Crystal	Case	Functional	Remark	Energy change on moving the solute from its most stable bulk Cu site to the most stable segregation site (negative if bound) [eV]
B at the Σ5 (001) twist grain boundary in fcc Cu	1.56 solute atoms per nm²	RPBE	the same calculation in r2SCAN missed its lab check	-1.28